Computed values

Formula & Space group & Method & Shear modulus μ [GPa] & Elastic modulus [GPa] & Poisson's ratio σ & Calculated density [g/cm3] & Bulk modulus B [GPa] & Universal anisotropy factor AU \\
\hline
Ti6PdC4 & Cmcm & r²SCAN & 123 & 308 & 0.25 & 5.57 & 206 & 0.10 \\
MoCsHP2O9 & P2_1/c, #14 & r²SCAN & 11.6 & 29.4 & 0.27 & 3.32 & 16.6 & 5.4 \\
ErSO5H & P2_1/c, #14 & r²SCAN & 44.7 & 112 & 0.25 & 5.40 & 72.7 & 0.45 \\
CuPtLa & P6_3/mmc, #194 & r²SCAN & 17.6 & 49.9 & 0.41 & 10.2 & 90.4 & 1.2 \\